Simulation summary

With PBE+D3, we obtain for In substituting for Si (next to 3 C) in CSi3 (R3m) (1 in 21) (remark: doubtful: it includes the strain energy of another functional's geometry) a substitution energy of -0.5 eV.

With MACE-MPA-0 (machine-learned potential), we obtain for Sb substituting for Bi (Sb_Bi) in orthorhombic BiSeI (Pnma) (1-in-8 replacement) a substitution energy of 0.3 eV.

Calculations on Ta substituting for vanadium (Ta_V) (6-fold site) in tetragonal V₃B₂ (P4/mbm) (1-in-18 replacement) with MACE-MPA-0 (machine-learned potential) yield a substitution energy of 0.3 eV.

With PBEsol, we obtain for As substituting for O (As_O) (site 1 of 9) in rhombohedral alite (Ca₃SiO₅) (1-in-15 replacement) a substitution energy of 7.4 eV.

Calculations on V substituting for W in TaWMoN3 (P3m1) (1 in 4) with PBE (remark: doubtful: it includes the strain energy of another functional's geometry) yield a substitution energy of -2.5 eV.

With r²SCAN+rVV10, we obtain for Nb substituting for Ti in TiAl (C2/m) (1 in 18) (remark: doubtful: it includes the strain energy of another functional's geometry) a substitution energy of 0.4 eV.

Calculations on Cu substituting for Li in Li3NbS4 (P-43m) (1 in 12) with r²SCAN yield a substitution energy of 1.6 eV.

Calculations on Sb substituting for Ge (Sb_Ge) (site 2 of 5) in monoclinic ordered Sn₀.₂Si₀.₃Ge₀.₅ (Cm) (1-in-15 replacement) with PET-OMAD-S (machine-learned potential) yield a substitution energy of 0.5 eV.

Calculations on S substituting for As (S_As) in orthorhombic ordered NbAs₀.₅P₀.₅ (Imm2) (1-in-9 replacement) with optB88-vdW (remark: doubtful: it includes the strain energy of another functional's geometry) yield a substitution energy of -1.3 eV.

Calculations on S substituting for N (site 1 of 2) in Li16Nb2N8O (R-3) (1 in 8) with RPBE (remark: doubtful: it includes the strain energy of another functional's geometry) yield a substitution energy of 0.6 eV.

Calculations on As substituting for Ge (site 1 of 2) in 4H-Ge (P63/mmc) (1 in 32) with PBEsol (remark: doubtful: it includes the strain energy of another functional's geometry) yield a substitution energy of 0.4 eV.

Calculations on Ge substituting for As (Ge_As) in orthorhombic Mg₆As₂BiSb (Fmm2) (1-in-10 replacement) with r²SCAN (remark: doubtful: it includes the strain energy of another functional's geometry) yield a substitution energy of 1.7 eV.

Calculations on Ba substituting for K (Ba_K) in buetschliite (K₂CaC₂O₆) (1-in-8 replacement) with r²SCAN (remark: doubtful) yield a substitution energy of 1.0 eV.

With RPBE, we obtain for Ta substituting for W (Ta_W) (site 3 of 3) in tetragonal ordered W₀.₇₅Mo₀.₂₅O₃ (P4) (1-in-6 replacement) (remark: doubtful: it includes the strain energy of another functional's geometry) a substitution energy of -0.5 eV.

With PW91, we obtain for Al substituting for Si (site 3 of 4) in SnGe2Si2 (Cm) (1 in 12) (remark: doubtful: it includes the strain energy of another functional's geometry) a substitution energy of -0.2 eV.

Calculations on Al substituting for Cd (Al_Cd) (next to 4 Br and 2 S) in monoclinic CdSbS₂Br (C2/m) (1-in-6 replacement) with PET-OMAD-S (machine-learned potential) yield a substitution energy of -0.9 eV.

With LDA, we obtain for Au substituting for Os in A15 Mo3Os (Pm-3n) (1 in 8) (remark: doubtful: it includes the strain energy of another functional's geometry) a substitution energy of 0.6 eV.

With r²SCAN+D3(BJ), we obtain for Sb substituting for S (next to 3 Mo) in TiMoS4 (P-6m2) (1 in 16) a substitution energy of 2.3 eV.

With r²SCAN, we obtain for Ta substituting for Mo in WMoO6 (P4mm) (1 in 4) a substitution energy of -1.4 eV.

Calculations on P substituting for S (P_S) in trigonal HfSTe (P3m1) (1-in-9 replacement) with LDA (remark: doubtful: it includes the strain energy of another functional's geometry) yield a substitution energy of 1.7 eV.

With PBE, we obtain for Ge substituting for B (Ge_B) in trigonal AlBN₂ (P3m1) (1-in-9 doping, with -1% equibiaxial strain parallel to (0001)) (remark: doubtful: it includes the strain energy of another functional's geometry) a substitution energy of 3.8 eV.

With PBE, we obtain for Cd substituting for Zn (Cd_Zn) (site 2 of 2) in orthorhombic ordered Mg₀.₂₅Zn₀.₇₅Te (Pmm2) (1-in-12 replacement) (remark: doubtful: it includes the strain energy of another functional's geometry) a substitution energy of 0.1 eV.

Calculations on As substituting for S (As_S) (next to 2 Cd and 2 Zn) in tetragonal CdZn₂S₃ (I-4m2) (1-in-15 replacement) with SevenNet-0 (machine-learned potential) yield a substitution energy of 1.8 eV.

With PBEsol, we obtain for Ge substituting for Al (Ge_Al) in rhombohedral ordered Ga₀.₅Al₀.₅P₀.₅Sb₀.₅ (R3m) (1-in-7 replacement) a substitution energy of 0.9 eV.